DFT results

r²SCAN run on Hf₂Ca₃Ge in P4/nmm finished: atomic volume = 30.1 Å³/atom
r²SCAN run on Ni₂CoGe₂ in P2₁/m finished: magnetic moment = 0.00 Bohr magnetons per atom
r2SCAN+DMFT at 600 K with a fixed double counting, paramagnetic run on GaCu₂S₃ in Cc finished: DMFT-calculated electronic gap of the paramagnet = 0.0 eV, mass enhancement m*/m from DFT+DMFT = 1.02, γ per formula unit (DMFT) = 6.2 mJ/(mol K²), maximum root-mean-square z component of the instantaneous local moment in DMFT = 0.42 Bohr magnetons, largest long-lived local moment along one axis in paramagnetic DMFT = 0.03 Bohr magnetons
HSE run on TaKS₄ in P1 finished: theoretical min. direct gap = 2.30 eV, theoretical density = 3.13 g/cm3, decomposition energy (negative if stable) = 81 meV per atom
r²SCAN run on Ir₃Cr₂Ti in P4/mmm finished: atomic volume = 13.7 Å³/atom
HSE run on Al₂ScN₃ in Cmc2₁ finished: theoretical energy band gap = 4.19 eV
r²SCAN run on Li2GeIrO6 in R3 (remark: the magnetic order is undecided) finished: largest site-resolved magnetic moment = 1.06 Bohr magnetons, saturation magnetisation μ_0M_s = 0.00 T
r²SCAN run on Hg₂PbF₆ in P321 finished: atomic volume = 14.3 Å³/atom
r2SCAN+rVV10 run on Ga₂Te in R3̄m finished: magnetic moment = 0.00 Bohr magnetons per atom
r²SCAN run on NiFeB in P4/nbm finished: formation energy per atom = -0.23 eV/atom
r²SCAN run on InCr₄GeC₂ in P6₃/mmc finished: decomposition energy (negative if stable) = 15 meV per atom, N(EF) = 0.44 per eV per atom
r²SCAN run on Rh₄Fe₃ in R3̄, (145̄0) surface plane finished: surface energy per unit area = 2.17 J/m²
r2SCAN+rVV10 run on rock-salt AlP in Fm-3m finished: theoretical density = 3.01 g/cm3, E_coh = 4.03 eV/atom, N(EF) = 0.303 per eV per atom; vs observed: AlP (zincblende, F-43m): density 2.424 g/cm³ (calculated from unit cell), cohesive energy 198 kcal/mol
r²SCAN run on Ti₂Hf₂C₃ in C2/m finished: atomic volume = 13.0 Å³/atom
r²SCAN run on GeTcO₄ in I4₁md finished: theoretical energy band gap = 0.53 eV
r²SCAN run on GaIr₂OsMn₄ in Pmm2, (111) surface plane finished: surface energy per unit area = 2.30 J/m²
r²SCAN run on La₂Sr₃Sb₄ in Pc finished: magnetic moment = 0.00 Bohr magnetons per atom
SCAN run on Ga₂La₃P in Cmmm (remark: the magnetic order is undecided) finished: magnetic moment = 0.07 Bohr magnetons per atom
r²SCAN run on Ir₂₄Ho₈B₅ in Pm3̄m finished: atomic volume = 15.0 Å³/atom
r²SCAN run on InCuCo₂MnSi in P4mm finished: magnetic moment = 0.00 Bohr magnetons per atom
r2SCAN+rVV10 run on GaMoTe2 in P1 finished: formation energy per atom = -0.29 eV/atom
r2SCAN+rVV10 run on MgGeBi₂ in R3m finished: atomic volume = 30.5 Å³/atom
r²SCAN run on calcium carbonate (CaCO₃) in C222₁, (311) surface plane (remark: may be polar) finished: surface energy per unit area = 1.20 J/m²; vs observed: CaCO3 (R-3c): surface energy 0.23 J/m² (experimental)
r²SCAN run on Ti4Nb2N7 in P-4m2 finished: atomic volume = 9.9 Å³/atom